DFT results

DFT-PBE predicts that orthorhombic Sn2SiGeO8 (space group Immm) (under biaxial strain of +3% in the (001) plane) has a d_max from Ge to its first coordination shell of 2.033 Å and a lattice strain Δd/d_0 of the (001) planes of -0.655 %. DFT (LDA) predicts that monoclinic GeSiS2Se2 (space group C2) (-0.5% strain applied along the [001] axis) has a d_max from Ge to its first coordination shell of 2.357 Å and an average transverse strain of 0.096 %. DFT-PBE predicts that monoclinic HfTiGeSi3 (space group C2) (under biaxial strain of +1.2% in the (001) plane) has a d_max from Ge to its first coordination shell of 3.338 Å and a lattice strain Δd/d_0 of the (001) planes of -0.403 %. DFT-PBEsol gives orthorhombic Si7C3Ge4 (space group Imm2) a d_max from Ge to its first coordination shell of 2.333 Å. DFT-PBE gives Ge2HfSiN4O2 (space group P1) (+1% uniaxial strain along [010]) a d_max from Ge to its first coordination shell of 1.890 Å and an average transverse strain of -0.305 %. DFT-PBE gives orthorhombic MnGeO4 (space group Cmmm) (under biaxial strain of +2% in the (001) plane) a d_max from Ge to its first coordination shell of 1.998 Å and a lattice strain Δd/d_0 of the (001) planes of -1.102 %. rev-vdW-DF2 gives SnGe3Se4 (space group Pm) (-3.6% uniaxial strain along [010]) a d_max from Ge to its first coordination shell of 2.631 Å and an average transverse strain of 1.635 %. DFT-PBEsol predicts that monoclinic ZrSi5C3Ge3 (space group Pm) (P = 4 GPa) has a d_max from Ge to its first coordination shell of 3.002 Å and a ΔV/V_0 of -3.294 %. DFT-PBEsol gives monoclinic HfZrGe4Si2O16 (space group C2/m) (under biaxial strain of -2.25% in the (001) plane) a d_max from Ge to its first coordination shell of 1.917 Å and a lattice strain Δd/d_0 of the (001) planes of 2.424 %. DFT-PBEsol gives orthorhombic FeGe2 (iron digermanide) (space group Fmmm) (under biaxial strain of +1% in the (001) plane) a d_max from Ge to its first coordination shell of 3.146 Å and a lattice strain Δd/d_0 of the (001) planes of -0.475 %. DFT-PBEsol gives WMoGeSi3 (space group Cm) (+4.5% uniaxial strain along [100]) a d_max from Ge to its first coordination shell of 2.732 Å and an average transverse strain of -0.726 %. DFT-PBEsol predicts that orthorhombic GeSi2O6 (space group C222) (under biaxial strain of +2.4% in the (100) plane) has a d_max from Ge to its first coordination shell of 1.741 Å and a lattice strain Δd/d_0 of the (100) planes of -2.341 %. DFT-PBEsol gives monoclinic Ge2Bi2Te5 (space group Cm) (under biaxial strain of -0.8% in the (001) plane) a d_max from Ge to its first coordination shell of 3.255 Å and a lattice strain Δd/d_0 of the (001) planes of 0.398 %. DFT-PBEsol predicts that orthorhombic ordered Ge0.75Si0.25 (space group Pmn2_1) (-0.75% strain applied along the [001] axis) has a d_max from Ge to its first coordination shell of 2.469 Å. DFT (r2SCAN) gives monoclinic Zn2SnGeO6 (space group C2/m) (-2% strain applied along the [001] axis) a d_max from Ge to its first coordination shell of 1.962 Å and an average transverse strain of 0.284 %. DFT-PBEsol gives orthorhombic Co3Al2GeO8 (space group Imm2) (-1.5% strain applied along the [100] axis) a d_max from Ge to its first coordination shell of 1.845 Å and an average transverse strain of 0.405 %. DFT-PBE gives triclinic TiGeSi2N4O2 (space group P1) (-1% strain applied along the [010] axis) a d_max from Ge to its first coordination shell of 1.855 Å and an average transverse strain of 0.282 %. DFT (r2SCAN) predicts that monoclinic Sn3Ge4Te7 (space group C2/m) (under biaxial strain of -3% in the (010) plane) has a d_max from Ge to its first coordination shell of 3.002 Å and a lattice strain Δd/d_0 of the (010) planes of 1.589 %. DFT (r2SCAN) predicts that orthorhombic ordered Ni2Ge0.75Si0.25 (space group Pmm2) (-1.5% strain applied along the [010] axis) has a d_max from Ge to its first coordination shell of 2.627 Å and an average transverse strain of 0.331 %. DFT-PBEsol predicts that PtNiGe2 (space group Pmc21) (+1.2% uniaxial strain along [010]) has a d_max from Ge to its first coordination shell of 2.905 Å and an average transverse strain of -0.379 %. DFT-PBEsol predicts that orthorhombic SnGe5 (space group Imm2) (under biaxial strain of +0.8% in the (100) plane) has a d_max from Ge to its first coordination shell of 2.656 Å and a lattice strain Δd/d_0 of the (100) planes of -0.439 %. DFT (r2SCAN) predicts that triclinic ScInSiGeO7 (space group P1) has a d_max from Ge to its first coordination shell of 1.754 Å. DFT-PBEsol gives orthorhombic SnSi3C2Ge2 (space group Pmm2) (-1.5% strain applied along the [010] axis) a d_max from Ge to its first coordination shell of 2.433 Å and an average transverse strain of 0.452 %. DFT-PBE gives monoclinic ordered WGe0.5Si1.5 (space group Cm) (under biaxial strain of -2.4% in the (001) plane) a d_max from Ge to its first coordination shell of 2.685 Å and a lattice strain Δd/d_0 of the (001) planes of 1.274 %. DFT-PBEsol predicts that orthorhombic SnGeSi4 (space group Imm2) (under biaxial strain of +1% in the (001) plane) has a d_max from Ge to its first coordination shell of 2.431 Å and a lattice strain Δd/d_0 of the (001) planes of -0.838 %. DFT-PBEsol predicts that orthorhombic FeGeSi (space group Fmmm) (under biaxial strain of +1.5% in the (001) plane) has a d_max from Ge to its first coordination shell of 3.063 Å and a lattice strain Δd/d_0 of the (001) planes of -0.807 %. DFT-PBEsol gives monoclinic GeSi2N4 (space group Pm) (-0.8% strain applied along the [001] axis) a d_max from Ge to its first coordination shell of 1.833 Å and an average transverse strain of 0.240 %. DFT-PBEsol gives monoclinic ordered GeS0.5Te0.5 (space group Cm) (under biaxial strain of -3% in the (100) plane) a d_max from Ge to its first coordination shell of 3.103 Å and a lattice strain Δd/d_0 of the (100) planes of 3.486 %. DFT-PBEsol predicts that orthorhombic IrNiGe2 (space group Pmn2_1) (under biaxial strain of +1% in the (001) plane) has a d_max from Ge to its first coordination shell of 2.577 Å and a lattice strain Δd/d_0 of the (001) planes of -1.167 %. DFT-PBEsol gives orthorhombic ordered Ge0.8Si0.2 (space group Imma) a d_max from Ge to its first coordination shell of 2.454 Å. DFT-PBE predicts that MnP-type PdGe (space group Pnma) (-0.75% uniaxial strain along [001]) has a d_max from Ge to its first coordination shell of 2.991 Å and an average transverse strain of 0.300 %. DFT-PBE gives SnSiGe2 (space group Pmm2) (at 3 GPa) a d_max from Ge to its first coordination shell of 2.603 Å and a ΔV/V_0 of -4.757 %.